With HSE06, we obtain for a neutral Li vacancy (8-fold site) in Li4RuH6 in R-3c (44-atom cell) a net spin magnetisation per cell of 1 μB. With WC, we obtain for Ti5Co in P63/mmc a density of electronic states g(E) within roughly 0.4 eV on either side of the Fermi level of 1.216 states/eV per atom. With r2SCAN, we obtain for Ge substituting for As (site 1 of 2) in In4NAs3 in Amm2 (1 in 12) a substitutional energy of 1.36 eV. With mBEEF, we obtain for ScMnSi(1 0 0) in P4/nmm, no. 129 (9.4 Å film) a theoretical E_g of 0.00 eV. With HSE06, we obtain for a substitutional silicon impurity at the gallium site (site 3 of 3) in ordered Ga0.75Al0.25P0.75As0.25 in Pmm2, no. 25 (1 in 12) a theoretical maximum gap around the Fermi energy of 1.958 eV and a theoretical energy separation between the highest filled and lowest empty states of 0.000 eV. With r2SCAN, we obtain for MgZr3Ti2(1 1 0) in P4/mmm, no. 123 (6.4 Å film) a density of electronic states g(E) within roughly 0.2 eV on either side of the Fermi level of 1.541 states/eV per atom. With SCAN, we obtain for a neutral carbon self-interstitial in Si5C3 in P3m1, no. 156 (32-atom cell) a density of electronic states g(E) within roughly 0.4 eV on either side of the Fermi level of 0.130 states/eV per atom. With r2SCAN, we obtain for the neutral manganese vacancy in MnAl2 in Fddd, no. 70 (24-atom cell, Al-rich) an E_f of 1.02 eV. Calculations on Tl2HgSe2 in Pbam with r²SCAN+rVV10 yield an effective mass of electrons of 0.28 m0. With r2SCAN, we obtain for cobalt(II) tellurite in Pnma, no. 62 (remark: not the ground state) an atomic volume of 12.0 Å3/atom. With TM, we obtain for a substitutional indium impurity at the zinc site (site 1 of 2) in zinc telluride in Pmmn, no. 59 (1 in 12) (remark: doubtful) a net spin magnetisation per cell of 0.222 μB and a maximum local spin moment of 0.044 μB. Calculations on a neutral Li interstitial in RbHgTlCl6 in P312 (27-atom cell, from the pure elements) with r²SCAN+D3(BJ)-ATM yield an E_f of -2.29 eV. Calculations on a freestanding sheet of In2SiS3 in P-1, no. 2 (1 layer) with r²SCAN+rVV10 yield an ionization energy of 5.36 eV. Calculations on CuInSn(1 1 0) in F-43m, no. 216 (8.9 Å film) with HSE06 (remark: doubtful) yield a density of electronic states g(E) within roughly 0.2 eV on either side of the Fermi level of 0.258 states/eV per atom. With PBEsol, we obtain for a substitutional selenium impurity at the bromine site in Sr4BiTe2Br in I4/mmm, no. 139 (1 in 4) (remark: doubtful) a net spin magnetisation per cell of 0.189 μB and a maximum local spin moment of 0.055 μB. Calculations on a neutral Mg vacancy (site 3 of 4) in Ca3Mg7Ag4 in C2/m (42-atom cell, from the pure elements) with r²SCAN+SOC (remark: doubtful: it includes the strain energy of another functional's geometry) yield an E_f of 1.08 eV. With r2SCAN, we obtain for ZrNbVN in P4mm, no. 99 a density of electronic states g(E) within roughly 0.4 eV on either side of the Fermi level of 0.792 states/eV per atom. Calculations on a substitutional antimony impurity at the mercury site in Mg2HgS3 in Fdd2, no. 43 (1 in 4) with HSE06 (remark: doubtful: it includes the strain energy of another functional's geometry) yield a substitutional energy of 1.79 eV. Calculations on ordered MnAs0.5Sb0.5 in P-6m2, no. 187 with v2-sregTM yield a net magnetization of 1.74 μB/atom. With HSE06, we obtain for Tl substituting for Hg in Cu2HgSiS4 in Pmn21 (1 in 4) (remark: doubtful: a hybrid seldom loses a moment, so this one has probably kept a false state from its start) a theoretical maximum gap around the Fermi energy of 1.172 eV, a theoretical energy separation between the highest filled and lowest empty states of 0.000 eV, a net spin magnetisation per cell of 0.000 μB and a maximum local spin moment of 0.000 μB. With HSE06, we obtain for MnPt3 in P63/mmc, no. 194 (remark: doubtful: it includes the strain energy of another functional's geometry) a ΔH_f of -0.51 eV/atom. With rMS-RPBEl, we obtain for RbGaP in C2/m, no. 12 a reciprocal of the direction-averaged inverse hole effective mass of 0.458 m0. With HSE06, we obtain for Ca6AgGa5 in Cmmm, no. 65 a density of electronic states g(E) within roughly 0.4 eV on either side of the Fermi level of 0.407 states/eV per atom. Calculations on Pb2SeO4F2(0 0 1) in C2/c, no. 15 (8.3 Å film) with HISS (remark: doubtful: it includes the strain energy of another functional's geometry) yield a surface energy per unit area of 0.24 J m-2.